## gaseous Co(tmeda), name: (tetramethylethylenediamine)cobalt
ωB97M-V//ωB97X-D3(BJ) results
Co 3d share of the extra electron's orbital in the fragmented anion: 98 %
root-mean-square radius of the extra electron's orbital in the fragmented anion: 0.8 Å